| Crystal | System | Theory | Remark | Result |
|---|---|---|---|---|
| Ga vacancy near the interface of Al2O3 on GaN(0001) | interface 2: N-polar GaN(000-1) against Al2O3, site 1.6 Å into GaN with 4 N neighbours | HISS | one site in one model; the defect moves or rebonds away from this site; the same calculation in HSE06 missed its lab check | ε(+3/+2) − E_VBM, GaN 1.30 eV; ε(+2/-1) − E_VBM, GaN 1.70 eV |
| interface-adjacent H interstitial at the coherent Al0.25Ga0.75N/GaN(0001) heterointerface | depth 5.3 Å in GaN from interface 1 between Ga-face (0001) GaN and Al0.25Ga0.75N, coordinated by 1 N at q = +1, by 3 Ga at q = -1 | DFT (r2SCAN) | one site in one model; one charge is only metastable; the same calculation in HSE06 missed its lab check | ε(+1/0) − E_VBM, GaN 3.03 eV |
| O vacancy near the interface of SiO2 deposited on the polar faces of GaN | 1.4 Å from the N-face GaN (000-1) interface (interface 2) into the amorphous SiO2, bonded to 2 Si | DFT (r2SCAN) | one site in one model; includes a wider rearrangement of the stack; not converged with the cell's size; the same calculation in HSE06 missed its lab check | ε(+2/0) − E_VBM, GaN 1.90 eV |
| a Si dangling bond (backed by three N) with P in place of the Si near the interface of Si3N4 on the polar faces of GaN | 1.0 Å into the amorphous Si3N4 from interface 2, the N face, (000-1), of GaN against Si3N4 | HISS | one site in one model; a nearby site is lower; a lower state of another sort isn't counted; the same calculation in HSE06 missed its lab check | ε(+2/0) − E_VBM, GaN 1.74 eV |
| interface-adjacent H interstitial at the coherent Al0.5Ga0.5N/GaN(0001) heterointerface | 2.4 Å into the Al0.5Ga0.5N from interface 1, the Ga face, (0001), of GaN against Al0.5Ga0.5N, bonded to 1 N at charge +1, bonded to 2 Al + 1 Ga at charge -1 | DFT (r2SCAN) | one site in one model; one charge is only metastable; its depth differs with its charge; the same calculation in HSE06 missed its lab check | ε(+1/0) − E_VBM, GaN 2.98 eV |
| O-vacancy defect near the interface between HfO2 and GaN(0001) | 2.5 Å from the Ga-face GaN (0001) interface (interface 1) into the amorphous HfO2, bonded to 3 Hf | HISS | one site in one model; a metastable level in HSE06; the defect moves or rebonds away from this site; the same calculation in HSE06 missed its lab check | ε(+1/0) − E_VBM, GaN 3.37 eV |
| •Ga≡N3 defect near the Al2SiO5/GaN(0001) interface | 0.8 Å deep in GaN, interface 1, Ga-face (0001) GaN/Al2SiO5 | DFT (r2SCAN) | one site in one model; the same calculation in HSE06 failed its lab check on Si and SiC | ε(+1/0) − E_VBM, GaN 2.23 eV |